## the reaction SiCl* + H* → HCl* + Si* on Rh(211)
RPBE//rev-vdW-DF2 results
remark: a lower path, on which other bonds change too, may exist; the path's real top is probably higher; probably too high; only an estimate, as no saddle converged; a reactant or product has no intact minimum
E_act vs. separately adsorbed reactants: 2.46 eV